Calculated properties

Compound	Space group	Theory	Remark	Result
cadmium aluminum bismuth telluride (CdAlBiTe)	R3m	GGA-PBEsol	-	second-order elastic constant C44 16.05 GPa; isotropic Poisson ratio (VRH) 0.309; speed of sound (longitudinal, polycrystalline) 3.329 km/s; aggregate shear-wave velocity VS 1.749 km/s; Debye temperature from elastic constants 181.6 K
barium hafnium titanium oxide (Ba₃HfTi₂O₉)	P-3m1	GGA-PBEsol	-	second-order elastic constant C44 110.8 GPa; highest phonon frequency at q = 0 for the cell used in the calculation 776.8 1/cm; isotropic Poisson ratio (VRH) 0.238; speed of sound (longitudinal, polycrystalline) 6.789 km/s; aggregate shear-wave velocity VS 3.979 km/s; Debye temperature from elastic constants 557.2 K
intermetallic Ti₃Pd₂Zn	P4mm	MACE-MPA-0 (machine-learned potential)	doubtful: it relaxed to a cell whose proportions differ from the given one's by over 8%	second-order elastic constant C44 76.92 GPa; isotropic Poisson ratio (VRH) 0.349; speed of sound (longitudinal, polycrystalline) 5.148 km/s; aggregate shear-wave velocity VS 2.481 km/s; Debye temperature from elastic constants 330.9 K
zinc lead phosphide (ZnPbP₂)	I-42d	WC	-	second-order elastic constant C44 42.09 GPa; isotropic Poisson ratio (VRH) 0.288; speed of sound (longitudinal, polycrystalline) 4.332 km/s; aggregate shear-wave velocity VS 2.363 km/s; Debye temperature from elastic constants 272.9 K